Crystal & Symmetry & Case & Theory & Work function [eV] \\
\hline
Lu₂Re₃Al(0001) surface & P6₃/mmc & - & r²SCAN & 3.4 \\
NiAs-type PtSb(112̄0) surface & P6₃/mmc & - & r²SCAN & 4.7 \\
NiPd₃Pt₂(203) surface & P4/mmm & - & r²SCAN & 4.9 \\
Ir₅Si₄(132) surface & P4/m & - & r²SCAN & 4.9 \\
MgRh2Ga & P63/mmc & (10-13) surface & r²SCAN & 4.4 \\
Zn4ScTe6 & P-3m1 & (0001) surface & r²SCAN & 6.3 \\
Ta₅GaSi₃(100) surface & Pnma & - & r²SCAN & 4.2 \\
D019 WIr₃(101̄0) surface & - & - & r²SCAN & 5.2 \\
Fe3Pt & Pm-3n & (211) surface & r²SCAN+rVV10 & 4.4 \\
Ac3O4 & P-3m1 & (01-13) surface & r²SCAN & 1.9 \\
Fe₂NiSi₃(131) surface & Cmmm & - & r²SCAN & 4.8 \\
Mg₂CuZn₃(100) surface & P4₃32 & - & r²SCAN & 4.0 \\
CaAl3 & Cmcm & (112) surface & r²SCAN & 3.8 \\
Ge₂Nb₉S₆(101̄0) surface & P6̄2m & - & r²SCAN & 4.5 \\
Sc₄Ru₃Ga(100) surface & Im3̄m & - & r²SCAN & 2.9 \\
Mn₅Co₂₄(110) surface & I4̄3m & - & r²SCAN & 4.5 \\
Fe3Pt5Si & P4/mmm & (115) surface & r²SCAN & 5.1 \\
GaHfV₂N₂(101̄0) surface & P6₃/mmc & - & r²SCAN & 3.4 \\
Mg₆Zn₄In₃Te₁₄(0001) surface & P3̄m1 & - & r²SCAN+rVV10 & 6.2 \\
Ca₃Pt₂(201) surface & P4/mbm & - & r²SCAN & 3.1 \\
NiAs-type aluminum arsenide(101̄1) surface & P6₃/mmc & - & r²SCAN & 5.0 \\
BaW4N5 & P4/mmm & (110) surface & r²SCAN+rVV10 & 3.9 \\
Pt₃Al₇(110) surface & Im3̄m & - & r²SCAN & 4.2 \\
Li₃Sr₂Bi(112̄0) surface & R3̄m & - & r²SCAN+rVV10 & 2.7 \\